DFT results

Formula & Space group & Case & Method & Remark & Result \\
\hline
(10-10)-oriented Ti3Ni3GeSi2 surface & P-62m & film thickness 10.5 Å & r2SCAN meta-GGA & - & average DOS within approximately ±0.2 eV of the Fermi level 0.645 states/eV per atom \\
AgSn2Bi & Cmcm & - & DFT-LDA & doubtful: it includes the strain energy of another functional's geometry & ΔEf 0.02 eV/atom \\
In2GaTe2Se & I4mm & v(Te)[0] defect (next to 4 Ga and 2 In), 30-atom simulation cell, with respect to the elemental phases & MS1 & doubtful: it includes the strain energy of another functional's geometry & defect formation energy 0.63 eV \\
Ca2BiAsO6 & Cmc21 & Zr(Bi) defect, 1 in every 4 substituted & DFT-LDA & doubtful: it includes the strain energy of another functional's geometry & substitution energy -5.42 eV \\
(001)-oriented FrGaS2 surface & C2/c & film thickness 8.2 Å & r2SCAN meta-GGA & - & calculated minimum direct band gap 3.050 eV \\
(10-10)-oriented HfIrIn surface & P-62m & film thickness 15.5 Å & vdW-DF3-opt1 & - & work function Φ 4.42 eV \\
Ba3Mg2Cu2Sb4 & P-3m1 & Sn(Sb) defect (4-fold site), 1 in every 16 substituted & r²SCAN+D3(BJ)-ATM & - & substitution energy 1.64 eV \\
ordered Hf0.5Ti1.5Al & P-3m1 & - & HSE06 hybrid DFT & - & average DOS within approximately ±0.4 eV of the Fermi level 0.699 states/eV per atom \\
Ti4MoNi & P4/mmm & (110) surface, 4.4 Å film & EAM (force field) & - & surface energy 1.56 J/m² \\
HfVMn4 & F-43m & - & r2SCAN meta-GGA & doubtful & a 6.910 Å \\
Hf5ZrC3N3 & P3m1 & v(N)[0] defect (site 1 of 3), 36-atom host supercell & HSE06 hybrid DFT & - & average DOS within approximately ±0.4 eV of the Fermi level 0.199 states/eV per atom \\
stannite Cu2ZnGeS4 & I-42m & Fe(Ge) defect, 1 in every 4 substituted & DFT (PBEsol) & - & net spin magnetisation per cell 3.924 Bohr magnetons; largest local magnetic moment (spin contribution) 3.031 Bohr magnetons \\
UCdO4 & Cmmm & v(O)[0] defect (3-fold site), 24-atom host supercell & r2SCAN meta-GGA & - & net spin magnetisation per cell 2 Bohr magnetons; largest local magnetic moment (spin contribution) 1.098 Bohr magnetons \\
TiTe4 & - & (110)-cut slab, approximately 14 Å thick, with S on the outermost Te sites & vdW-DF2 & doubtful & average DOS within approximately ±0.2 eV of the Fermi level 0.320 states/eV per atom \\
(11-20)-oriented MgCd3STe3 surface & P3m1 & film thickness 8.9 Å & PET-MAD-S 1.6 (machine-learned potential) & - & surface energy 0.22 J/m² \\
Ca5Pt2 & P-1 & - & r2SCAN meta-GGA & - & average DOS within approximately ±0.4 eV of the Fermi level 0.521 states/eV per atom \\